{"compound": "KGaOTe", "space_group": "Pmm2", "method": "DFT-r2SCAN", "theoretical density [g/cc]": 4.078, "mean NN distance [Å]": 2.321, "lattice parameter along the a axis [Å]": 3.215, "unit-cell parameter b [Å]": 4.959, "c lattice constant [Å]": 6.447, "average of the 2 shortest interatomic distances from the Te site [Å]": 2.749}